Computed values

- added Cu atom in a-CaMgSi₂O₆, charge +1, Fermi level at mid-gap, mean over cells' lowest sites: r2SCAN+rVV10 on r2SCAN geometries (remark: not checked against measurements; a learned potential made the glass) E_sol vs. bulk Cu 0.90 eV, solution energy (atomic Cu reference) -3.24 eV
- methyl-terminated OSG (SiCOH) with Me/Si = 1.0 (Si₂₂C₂₂O₃₃H₆₆ cell), one Xe atom, at one cell's lowest site, centred 2.01 Å from the nearest atom of the undisturbed glass, closest contact Xe to H 2.94 Å: r2SCAN on r2SCAN+rVV10 geometries (remark: not checked against measurements; the glass is a bond-switching model) solution energy E_sol (gas-phase reference, negative = bound) 0.20 eV